Calculated properties

Sn2Te5 (space group C2/m), interstitial H
functional: the study of a defect (r2SCAN+rVV10, against HSE06's band edges)
defect formation energy (DFE) with EF at the center of the band gap, under defect-favoring growth conditions: 1.56 eV

ZnGaPS (space group R3m, No. 160), Ga-site Ti
functional: the study of a defect (r2SCAN, against HSE06's band edges)
defect formation energy (DFE) with EF at the center of the band gap, under defect-favoring growth conditions: 1.79 eV

ordered In0.875Al0.125Sb (space group F-43m, No. 216), Cd at an interstitial site
functional: the study of a defect (r2SCAN+rVV10, against HSE06's band edges)
defect formation energy (DFE) with EF at the center of the band gap, under defect-favoring growth conditions: 1.36 eV
energy to form the interstitial from its elemental reservoir at a mid-gap Fermi level: 1.36 eV

ordered Mg0.5Cd0.5SiAs2 (space group I-4, No. 82), Cd-site Rb
functional: the study of a defect (r2SCAN, against HSE06's band edges, with one trapped carrier's self-interaction removed)
defect formation energy (DFE) with EF at the center of the band gap, under defect-favoring growth conditions: 2.63 eV
E_form (lowest-energy defect site, midgap EF, growth conditions favouring the defect): 2.63 eV

ν-DyBO3 (space group P-1, No. 2), Li at an interstitial site
functional: the study of a defect (r2SCAN, against HSE06's band edges)
defect formation energy (DFE) with EF at the center of the band gap, under defect-favoring growth conditions: 0.27 eV
energy to form the interstitial from its elemental reservoir at a mid-gap Fermi level: -0.68 eV

In6MoO12 (space group R-3, No. 148), In-site Mg
functional: the study of a defect (r2SCAN, against HSE06's band edges)
defect formation energy (DFE) with EF at the center of the band gap, under defect-favoring growth conditions: 1.21 eV

BaLu2O4 (space group Pnma), O vacancy
functional: the study of a defect (r2SCAN, against HSE06's band edges)
defect formation energy (DFE) with EF at the center of the band gap, under defect-favoring growth conditions: -0.99 eV

In6SnBr8 (space group R-3, No. 148), In-site Cd
functional: the study of a defect (r2SCAN+rVV10, against HSE06's band edges)
defect formation energy (DFE) with EF at the center of the band gap, under defect-favoring growth conditions: 0.77 eV

Rb2GeTe3O12 (space group R-3m), Rb vacancy
functional: the study of a defect (r2SCAN, against HSE06's band edges, with one trapped carrier's self-interaction removed)
defect formation energy (DFE) with EF at the center of the band gap, under defect-favoring growth conditions: 2.63 eV

ZnIn2SnSb4 (space group I-42m, No. 121), Li at an interstitial site
functional: the study of a defect (r2SCAN, against HSE06's band edges)
defect formation energy (DFE) with EF at the center of the band gap, under defect-favoring growth conditions: 0.20 eV
energy to form the interstitial from its elemental reservoir at a mid-gap Fermi level: -0.77 eV

InGa2As3 (space group Cc, No. 9), In-site Cd
functional: the study of a defect (r2SCAN+rVV10, against HSE06's band edges)
defect formation energy (DFE) with EF at the center of the band gap, under defect-favoring growth conditions: 0.22 eV
E_form (lowest-energy defect site, midgap EF, growth conditions favouring the defect): 0.22 eV

ordered Mg0.25Zn0.75Se (space group P-43m, No. 215), Se-site Si
functional: the study of a defect (r2SCAN, against HSE06's band edges)
defect formation energy (DFE) with EF at the center of the band gap, under defect-favoring growth conditions: 2.81 eV